Sr2AgSn in P21/m by PET-OMat-S (machine-learned potential) → volume 34.2 Å³/atom
orthorhombic InPd4Co in Cmmm by DFT (PBEsol) (remark: without LO-TO splitting) → highest zone-center phonon frequency 223 cm-1